- Ba4 Ca1 Fe6 La1 O16 [P4/mmm]: r2SCAN+U magnetic moment per atom 0.00 μB/atom
- Zr3Fe4Al12 [P63/mmc]: r²SCAN (remark: the magnetic order is undecided) magnetic moment per atom 0.03 μB/atom
- Na3TaO4 [Pnma]: r2SCAN+rVV10 magnetic moment per atom 0.00 μB/atom
- KIn3Cr2VCl12 [P1]: r²SCAN magnetic moment per atom 0.16 μB/atom
- Li1 S2 Sb1 [Pnma]: HSE magnetic moment per atom 0.00 μB/atom
- Au [P-3]: r2SCAN+rVV10 magnetic moment per atom 0.00 μB/atom
- iron titanium tin oxide (FeTi5Sn2O16) [C2/m]: r2SCAN+U magnetic moment per atom 0.00 μB/atom
- Be22 Cu20 Ni4 Pb1 Sn1 [Amm2]: r²SCAN magnetic moment per atom 0.01 μB/atom
- silver mercury gallium telluride (AgHg2GaTe4) [I-42m]: HSE06+D3 magnetic moment per atom 0.00 μB/atom
- Sr3RuO6 [P21/c]: r²SCAN (remark: the magnetic order is undecided) magnetic moment per atom 0.20 μB/atom
- B1 F1 H1 O4 V1 [P2_12_12_1]: r2SCAN+U+rVV10 magnetic moment per atom 0.00 μB/atom
- Ge3 Mo3 Ni1 Si1 [R3]: r²SCAN magnetic moment per atom 0.00 μB/atom
- scandium copper phosphide (ScCu2P2) [I4/mmm]: r²SCAN magnetic moment per atom 0.00 μB/atom
- B2 C1 N3 Nd1 Th1 [R32]: r²SCAN (remark: 4f moments left out) magnetic moment per atom 0.00 μB/atom
- double perovskite barium holmium tantalate: HSE (remark: 4f moments left out) magnetic moment per atom 0.00 μB/atom
- AgF3 (silver trifluoride) [P6_122]: r²SCAN magnetic moment per atom 0.00 μB/atom
- LiBa2AlSi2 [P-4m2]: r2SCAN+rVV10 magnetic moment per atom 0.00 μB/atom
- Ga2 Ge1 S1 [P-4m2]: r²SCAN magnetic moment per atom 0.00 μB/atom
- strontium neodymium gallium oxide (SrNd2Ga2O7) [Cmcm]: r²SCAN (remark: 4f moments left out) magnetic moment per atom 0.00 μB/atom
- copper gallium aluminum oxide (Cu3GaAl8O15) [P1]: r²SCAN magnetic moment per atom 0.00 μB/atom
- Ni3Cd2Al2 [I4/mmm]: r²SCAN magnetic moment per atom 0.00 μB/atom
- NiAu2Tl3In3 intermetallic [P-62m]: GGA-PBEsol magnetic moment per atom 0.00 μB/atom
- As1 Ge1 Pt2 Se2 [P2_1]: r²SCAN magnetic moment per atom 0.00 μB/atom
- Mg6 O7 [P4/mmm]: r²SCAN magnetic moment per atom 0.00 μB/atom